Calculated properties

| Formula | Space group | Case | Functional | Remark | Result | lab value |
|---|---|---|---|---|---|---|
| monoclinic BaFS | C2/m | - | r2SCAN | - | frequency of the highest polar LO mode 337 cm^-1 | - |
| Zr2FePdBi2 | I-42d | - | r2SCAN | without LO-TO splitting | maximum zone-center phonon frequency (no LO-TO splitting) 234 cm^-1 | - |
| orthorhombic CuKSe3U | Cmcm | - | r2SCAN+rVV10 | without LO-TO splitting | maximum zone-center phonon frequency (no LO-TO splitting) 201 cm^-1 | - |
| 2H-MoSSe | P6_3mc | - | r2SCAN+rVV10 and r2SCAN | - | frequency of the most intense Raman mode 297 cm^-1; percentage contribution of the strongest mode to the total integrated Raman intensity 64; scattering efficiency of the strongest Raman line 3500 ×10⁻⁹ per cm per sr; differential Raman cross section per unit volume summed over all lines 5400 ×10⁻⁹ per cm per sr; average electronic permittivity εel 12.44 | - |
| Ge2ON2 | Imm2 | at 300 K | r2SCAN | - | single-grain lattice thermal conductivity κl (a axis, 100 nm grain) 38 W/(m·K); κL along b in a single 100 nm grain 21 W/(m·K); κL ∥ c (within one 100 nm grain) 19 W/(m·K) | - |
| IOF3 | P212121 | - | r2SCAN+rVV10 and r2SCAN | - | elastic modulus c44 26.1 GPa; elastic modulus c55 12.6 GPa; elastic modulus c66 18.4 GPa | - |
| hexagonal AsLi3 | P6_3/mmc | positive charge carriers (holes) | HSE06 with spin–orbit coupling | - | maximum PF/τ at 300 K 6.8 ×10¹⁰ W/(m K² s); maximum PF/τ at 600 K 23 ×10¹⁰ W/(m K² s); maximum PF/τ at 900 K 44 ×10¹⁰ W/(m K² s) | - |
| monoclinic MgO3Zn2 | Cc | at 600 K | r2SCAN | - | third-order anharmonic force in classically sampled thermal configurations as a percent of the harmonic force 29; 4ph percentage of the scattering rate of heat-carrying modes 14 | - |
| monoclinic BiGaRh2S6 | P2_1/m | - | r2SCAN with spin–orbit coupling | The undoped crystal's own electrons and holes change the coefficient by 10 μV/K or more up to 10¹⁸ per cm³ at 600 K and up to 10¹⁹ at 900 K, and the second set's often at heavier doping and lower temperature too. Those values hang on the gap, and on giving electrons and holes the same relaxation time. r2SCAN usually makes a gap too narrow. HSE06 gives these bands a gap of 1.55 eV | Seebeck coefficient S of the undoped material in its most conductive direction at 600 K -306 uV/K; Seebeck coefficient S of the undoped material in its most conductive direction at 900 K -148 uV/K; Seebeck coefficient S of the undoped material at 600 K along the axis of second-highest conductivity 78 uV/K; Seebeck coefficient S of the undoped material at 900 K along the axis of second-highest conductivity 48 uV/K; undoped Seebeck coefficient along the third-best conducting direction at 600 K 164 uV/K; undoped Seebeck coefficient along the third-best conducting direction at 900 K 2 uV/K | - |
| trigonal HfLaO6Sb | P-31c | - | r2SCAN | without LO-TO splitting | maximum zone-center phonon frequency (no LO-TO splitting) 670 cm^-1 | - |
| MoSi2-type PdZr2 | - | - | r2SCAN | - | root-mean-square displacement of zirconium along the c axis at 298 K 0.082 Å; rms vibrational amplitude of zirconium in a direction perpendicular to c at 298 K 0.074 Å; root-mean-square displacement of palladium along the c axis at 298 K 0.108 Å; rms vibrational amplitude of palladium in a direction perpendicular to c at 298 K 0.115 Å | - |
| monoclinic AgLa3O6 | P2/m | positive charge carriers (holes) | r2SCAN with spin–orbit coupling | The undoped crystal's own electrons and holes change the coefficient by 10 μV/K or more up to 10¹⁸ per cm³ at 900 K, and the second set's often at heavier doping and lower temperature too. Those values hang on the gap, and on giving electrons and holes the same relaxation time. r2SCAN usually makes a gap too narrow. HSE06 gives these bands a gap of 2.47 eV | Seebeck coefficient S at T = 600 K and doping concentration 1e+18 cm⁻³ 754 uV/K; Seebeck coefficient S at T = 600 K and doping concentration 1e+19 cm⁻³ 556 uV/K; Seebeck coefficient S at T = 600 K and doping concentration 1e+20 cm⁻³ 360 uV/K; Seebeck coefficient S at T = 600 K and doping concentration 1e+21 cm⁻³ 178 uV/K | - |
| tetragonal AgFSrTe | P4/nmm | - | r2SCAN | - | 1D u_rms(Ag) at 298 K 0.151 Å; 1D u_rms(Sr) at 298 K 0.106 Å; 1D u_rms(Te) at 298 K 0.107 Å; 1D u_rms(F) at 298 K 0.112 Å | - |
| BaPd2Si2 | Cmcm | - | r2SCAN | - | plasma frequency along the a axis 3.0 eV; ωp (E ∥ b) 3.8 eV; ωp (E ∥ c) 3.4 eV | - |
| orthorhombic Al2N4Sr3 | Pnna | electron carriers | r2SCAN with spin–orbit coupling | - | Seebeck coefficient S at T = 600 K and doping concentration 1e+18 cm⁻³ -459 uV/K; Seebeck coefficient S at T = 600 K and doping concentration 1e+19 cm⁻³ -266 uV/K; Seebeck coefficient S at T = 600 K and doping concentration 1e+20 cm⁻³ -103 uV/K | - |
| rhombohedral Sb4Te3 | R-3m | at 300 K | r2SCAN+rVV10 | - | wavenumber below which vibrational modes carry 50% of the heat current 44 cm^-1; wavenumber below which vibrational modes carry 90% of the heat current 111 cm^-1 | - |
| monoclinic ordered Hg0.5Cd0.5Te | Cm | - | HSE06 with spin–orbit coupling | - | carrier concentration n = p in the undoped material at 300 K 2.5e+14 per cm³; carrier concentration n = p in the undoped material at 600 K 7e+16 per cm³; carrier concentration n = p in the undoped material at 900 K 6.2e+17 per cm³ | - |
| monoclinic SrNi2(PO4)2·2H2O | C2/m | - | HSE06 | - | optical dielectric constant 2.93; optical index n 1.71; birefringence 0.045; normal-incidence reflectance below the band gap 0.069; electronic contribution to the polarizability 16.9 Å³ per formula unit | - |
| orthorhombic CuRhS4Sn | Imma | electron carriers | HSE06 with spin–orbit coupling | - | Seebeck coefficient S at T = 900 K and doping concentration 1e+18 cm⁻³ -650 uV/K; Seebeck coefficient S at T = 900 K and doping concentration 1e+19 cm⁻³ -455 uV/K; Seebeck coefficient S at T = 900 K and doping concentration 1e+20 cm⁻³ -277 uV/K; Seebeck coefficient S at T = 900 K and doping concentration 1e+21 cm⁻³ -134 uV/K | - |
| Ge2SeS | Pmc21 | - | HSE06 with spin–orbit coupling | - | electrical conductivity per relaxation time σ/τ of the undoped material at 900 K 0.0013 ×10¹⁸ per Ω m s | - |
| monoclinic Bi2O5Sr2 | P2_1/m | electron carriers | HSE06 with spin–orbit coupling | - | Seebeck coefficient S at T = 300 K and doping concentration 1e+18 cm⁻³ -585 uV/K; Seebeck coefficient S at T = 300 K and doping concentration 1e+19 cm⁻³ -388 uV/K; Seebeck coefficient S at T = 300 K and doping concentration 1e+20 cm⁻³ -203 uV/K; Seebeck coefficient S at T = 300 K and doping concentration 1e+21 cm⁻³ -55 uV/K | - |
| monoclinic Al2BaMg2N4 | Cm | positive charge carriers (holes) | r2SCAN with spin–orbit coupling | - | Seebeck coefficient S at T = 600 K and doping concentration 1e+18 cm⁻³ 718 uV/K; Seebeck coefficient S at T = 600 K and doping concentration 1e+19 cm⁻³ 520 uV/K; Seebeck coefficient S at T = 600 K and doping concentration 1e+20 cm⁻³ 325 uV/K; Seebeck coefficient S at T = 600 K and doping concentration 1e+21 cm⁻³ 155 uV/K | - |
| Ti3GeO7 | P21/m | - | r2SCAN+U | has imaginary modes; without LO-TO splitting | maximum zone-center phonon frequency (no LO-TO splitting) 860 cm^-1 | - |
| orthorhombic PtRb2Te2 | Immm | - | r2SCAN+rVV10 | - | E above hull 0.0 meV per atom; cohesion energy 3.50 eV atom⁻¹; density 6.01 g/cm³; ΔEf with SOC -0.917 eV atom⁻¹ | - |
| eta2-CuAl | C2/m | - | r2SCAN | - | orientation-averaged linear CTE (100 K) 7.2 ×10⁻⁶ K⁻¹; orientation-averaged linear CTE (200 K) 11.6 ×10⁻⁶ K⁻¹; orientation-averaged linear CTE (300 K) 13.0 ×10⁻⁶ K⁻¹; orientation-averaged linear CTE (400 K) 13.5 ×10⁻⁶ K⁻¹; orientation-averaged linear CTE (500 K) 13.8 ×10⁻⁶ K⁻¹; orientation-averaged linear CTE (700 K) 14.1 ×10⁻⁶ K⁻¹ | linear thermal expansion coefficient 11.9 10⁻⁶/K |
| tetragonal BeCdTe2 | P-4m2 | - | r2SCAN+rVV10 and r2SCAN | - | effective longitudinal optical phonon frequency 27 meV | - |
| orthorhombic MoN3Y | Pmc2_1 | at 300 K | r2SCAN | - | single-grain lattice thermal conductivity κl (a axis, 100 nm grain) 5.6 W/(m·K); κL along b in a single 100 nm grain 4.3 W/(m·K); κL ∥ c (within one 100 nm grain) 4.0 W/(m·K) | - |
| Sr6SbP3 | P21/m | - | HSE06 with spin–orbit coupling | - | relaxation-time-normalized electrical conductivity of the undoped crystal along its most conductive axis at 900 K 0.0059 ×10¹⁸ per Ω m s; undoped electrical conductivity over relaxation time along the second principal axis at 900 K 0.0013 ×10¹⁸ per Ω m s; σ/τ (no doping, third principal direction, T = 900 K) 0.00089 ×10¹⁸ per Ω m s | - |
| tetragonal Ag2AlBS4 | I-4 | - | r2SCAN | - | a-axis CTE at 300 K 18.1 ×10⁻⁶ K⁻¹; axial thermal expansivity (1/b)(db/dT) at 300 K 18.1 ×10⁻⁶ K⁻¹; αc(300 K) -12.9 ×10⁻⁶ K⁻¹ | - |
| Mg4VO5 | I4/m | - | r2SCAN+U and HSE06 | - | strongest IR peak position 430 cm^-1; intensity of the strongest IR band 1772 km/mol; combined IR intensity of all vibrational modes 5880 km/mol; frequency of the highest polar LO mode 705 cm^-1 | - |
| γ′-Ni3Al | Pm-3m | at 300 K | r2SCAN | - | heat-carrier mean free path (median) 24 nm; median group velocity of heat-carrying phonons 3.3 km s⁻¹; median phonon lifetime (heat-carrying modes) 6.1 ps | - |
| monoclinic Ca2O6WY | P2_1/c | - | HSE06 | - | optical dielectric constant 4.24; optical index n 2.06; birefringence 0.029; normal-incidence reflectance below the band gap 0.120; electronic contribution to the polarizability 16.1 Å³ per formula unit | - |